Calculated properties

| Compound | Space group | System | Functional | Mean distance to the nearest neighbour [Å] | Distance between the film's outermost nuclei [Å] | Shortest distance between two atoms [Å] |
|---|---|---|---|---|---|---|
| KLaHf2O6(100) surface | Imm2 | 8.8 Å film | PBE | 2.119 | 8.043 | 1.939 |
| TiAl(110) surface | Pmmm | 4.7 Å film | PBEsol | 2.671 | 2.565 | 2.612 |